Computed values

BaZn<sub>3</sub>Ga<sub>4</sub> [P4/mmm] by r²SCAN => interband ε2 (0.5 eV) 87, interband ε2 (0.75 eV) 49, interband ε2 (1 eV) 42, interband ε2 (1.25 eV) 33, interband ε2 (1.5 eV) 23, interband ε2 (2 eV) 17